When Na$_{2}$K$_{2}$GeO$_{4}$ (space group No. 12) is calculated with hybrid DFT (HSE06), the theoretical band gap is 2.30 eV.
We ran hybrid DFT (HSE06) on zinc blende CdS (space group No. 216) (+2% equibiaxial strain in (111)) and found that its theoretical band gap is 1.91 eV. Measurements on unstrained CdS (sphalerite, F-43m) find a band gap of 2.4 eV.